DFT results

B2GP-PLYP-D3(BJ)//ωB97X-D3(BJ) gives the gas-phase dissociative ionization e⁻ + GeH3(OMe) → GeH2(OMe)⁺ + H + 2 e⁻ (remark: not checked against measurements) a thermodynamic threshold (T = 0 K) of 10.65 eV. PBE0-D3(BJ)//ωB97X-D3(BJ) predicts that the gas-phase ion-pair formation e⁻ + B(CH2Ph)Cl2 → BCl2⁻ + CH2Ph⁺ + e⁻ (remark: not checked against measurements) has a thermodynamic threshold (T = 0 K) of 9.91 eV. r2SCAN-D4//ωB97X-D3(BJ) predicts that the gas-phase dissociative electron attachment e⁻ + MoCp(OH) → MoCp + OH⁻ (remark: not checked against measurements) has a thermodynamic threshold (T = 0 K) of 3.61 eV. B2GP-PLYP-D3(BJ)//ωB97X-D3(BJ) gives the gas-phase dissociative ionization e⁻ + PdCp(NH2) → PdCp + NH2⁺ + 2 e⁻ (remark: not checked against measurements; a structure keeps a stray imaginary mode) a thermodynamic threshold (T = 0 K) of 13.53 eV. PBE0-D3(BJ)//ωB97X-D3(BJ) predicts that the electron-induced ion-pair dissociation of gaseous Mo(C₆H₆)(CO) into CO⁺ and Mo(C₆H₆)⁻ (remark: not checked against measurements) has a thermodynamic threshold (T = 0 K) of 15.64 eV. B2GP-PLYP-D3(BJ)//ωB97X-D3(BJ) predicts that the gas-phase dissociative ionization e⁻ + iPrNH2 → NHiPr + H⁺ + 2 e⁻ (parent molecule: isopropylamine) (remark: this method's mean absolute error is over its lab check's limit) has a thermodynamic threshold (T = 0 K) of 17.74 eV. PBE0-D3(BJ)//ωB97X-D3(BJ) gives the gas-phase dissociative electron attachment e⁻ + ZnCl2(py) → ZnCl(py)⁻ (as loosely held pieces) + Cl (py: pyridine) (remark: not checked against measurements) a thermodynamic threshold (T = 0 K) of 2.97 eV. PBE0-D3(BJ)//ωB97X-D3(BJ) predicts that the gas-phase ion-pair formation e⁻ + GeMeI2 → GeI2⁻ + CH3⁺ + e⁻ (remark: not checked against measurements) has a thermodynamic threshold (T = 0 K) of 9.56 eV.